* ScHf3Pt2, (110) film, about 8 Å thick (on the ordered crystal's own axes): mBEEF density of states within about 0.2 eV of the Fermi level 0.880 states/eV per atom
* trigonal Sc2ZrN3 (10-10) surface (P-3m1, #164), 5.5 Å thick film: optB88-vdW density of states within about 0.2 eV of the Fermi level 0.251 states/eV per atom
* Ti3CuAl2 (P2/m), (001) surface, 6.8 Å film: r2SCAN density of states within about 0.2 eV of the Fermi level 1.120 states/eV per atom
* tetragonal Fe2B (I4/mcm), (101) surface, 4.8 Å film: PBEsol density of states within about 0.2 eV of the Fermi level 0.834 states/eV per atom, spin polarisation near the Fermi level -44.35 %, largest spin moment on one atom 2.379 μB
* Sc2In3 (P4/m): r²SCAN+SOC density of states within about 0.2 eV of the Fermi level 0.646 states/eV per atom
* orthorhombic BaMg5Pt2 (010) surface (Immm, #71), 8.2 Å thick film: HSE12s (remark: doubtful) density of states within about 0.2 eV of the Fermi level 0.444 states/eV per atom
* cubic Cs2TaBr6 (110) surface (Fm-3m, #225), 7.5 Å thick film: PBEsol density of states within about 0.2 eV of the Fermi level 1.188 states/eV per atom
* Mn5Co (Cmmm), (100) surface, 7.0 Å film: LDA (remark: doubtful) density of states within about 0.2 eV of the Fermi level 1.590 states/eV per atom, spin polarisation near the Fermi level -4.17 %, largest spin moment on one atom 3.156 μB
* orthorhombic ZrTiN (100) surface (Pmn21, #31), 4.7 Å thick film: LDA density of states within about 0.2 eV of the Fermi level 1.004 states/eV per atom
* tetragonal Ti5Pd (110) surface (P4/mmm, #123), 4.1 Å thick film: PBEsol density of states within about 0.2 eV of the Fermi level 1.250 states/eV per atom
* tetragonal HfIr2In (I4/mmm, #139): r²SCAN+D3(BJ)+SOC density of states within about 0.2 eV of the Fermi level 0.220 states/eV per atom, mean Fermi velocity 8.761 10⁵ m/s
* cubic PdAgZn2 (110) surface (Fm-3m, #225), 10.8 Å thick film: TM density of states within about 0.2 eV of the Fermi level 0.349 states/eV per atom
* Ta4Co5 (I4/mmm): MVS density of states within about 0.2 eV of the Fermi level 0.936 states/eV per atom
* trigonal BaCaAg2Zn2 (11-20) surface (P-3m1, #164), 7.0 Å thick film: HSE06 density of states within about 0.2 eV of the Fermi level 0.528 states/eV per atom
* TaNiCu (P-6m2): LDA density of states within about 0.2 eV of the Fermi level 0.691 states/eV per atom, mean Fermi velocity 4.492 10⁵ m/s
* hexagonal La3Rh2CuIn3 (10-10) surface (P-62m, #189), 6.5 Å thick film: vdW-DF2 density of states within about 0.2 eV of the Fermi level 0.768 states/eV per atom
* iridium (Ir), (311)-oriented surface, 3.5 Å thick film: HSE06 density of states within about 0.2 eV of the Fermi level 1.016 states/eV per atom
* hexagonal ScZn2 (11-20) surface (P6/mmm, #191), 10.7 Å thick film: PBEsol density of states within about 0.2 eV of the Fermi level 0.971 states/eV per atom
* tetragonal RhAg2Zn5 (100) surface (I4/mmm, #139), 5.9 Å thick film: HSE06 (remark: doubtful) density of states within about 0.2 eV of the Fermi level 0.273 states/eV per atom
* tetragonal BaMnCoP2 (100) surface (I-4m2, #119), 3.8 Å thick film: PBEsol density of states within about 0.2 eV of the Fermi level 0.768 states/eV per atom, spin polarisation near the Fermi level -54.62 %, largest spin moment on one atom 3.056 μB
* trigonal W2MoSiC4 (11-20) surface (P3m1, #156), 6.2 Å thick film: PBEsol (remark: doubtful: the cell isn't fully relaxed) density of states within about 0.2 eV of the Fermi level 0.351 states/eV per atom
* Ni8SnAs2 (P-1), (001) surface, 12.0 Å film: PBEsol density of states within about 0.2 eV of the Fermi level 0.791 states/eV per atom
* B19 MoRh: r²SCAN-L density of states within about 0.2 eV of the Fermi level 0.820 states/eV per atom, mean Fermi velocity 4.974 10⁵ m/s
* tetragonal BaAl2Ge2 (101) surface (I4/mmm, #139), 16.1 Å thick film: LDA density of states within about 0.2 eV of the Fermi level 0.269 states/eV per atom